Simulation summary

Compound; Symmetry; Method; Transition-state energy for splitting NH3 by a learned potential, which relaxed the structures [eV]; Adsorption energy of whole NH3 by a learned potential, which relaxed the structures [eV]; Energy of NH3's fragments side by side by a learned potential, which relaxed the structures [eV]
Al2 Ba3 Ge2(001) surface; Immm, orthorhombic; PET-MAD; 0.32; -0.53; -0.64
Ga2 La1 Ni1(131) surface; Cmcm, orthorhombic; PET-MAD; 0.08; -0.92; -1.01
Au2 Li2 Na1(110) surface; P4/mbm, tetragonal; PET-MAD; 0.68; -0.54; -1.12